ZrAuIn (P63/mmc)
functional: r²SCAN
heat of formation: -0.51 eV/atom

orthorhombic ordered Hf0.75Ti0.25Ir (Imm2, orthorhombic), -1.5% (100) biaxial strain, out-of-plane dimension fixed
functional: optB88-vdW
computed band gap E_g: 0.00 eV